Li2FePdO4 [I-4m2]; r2SCAN; V/N: 9.2 A^3/atom